r2SCAN gives Ti3In5 (Pmmm, No. 47) (remark: metallic, and in good metals electrons carry most of the heat) a Pugh's ratio B/G of 1.70, a longitudinal acoustic velocity of 4.52 km s⁻¹, a shear wave velocity of 2.60 km s⁻¹, an average sound velocity of 2.88 km s⁻¹, a Debye temperature θD of 316 K and a minimal lattice thermal conductivity (k_min) of 0.73 W m-1 K-1.